Calculated properties

In experiments on O2Si (phase not stated), the mean surface energy is 0.287 J/m² (surface free energy in vacuo). When the (110) surface of beta-cristobalite O2Si (space group I-42d, No. 122) (thickness t = 10.6 Å) is calculated with PBE (remark: doubtful: it includes the strain energy of another functional's geometry), the E_surf is 1.87 J m-2.

When the (11-20) surface of NaSnP (space group P63mc) (7.7 Å film) is calculated with PET-MAD-S 1.6 (machine-learned potential), the E_surf is 0.64 J m-2.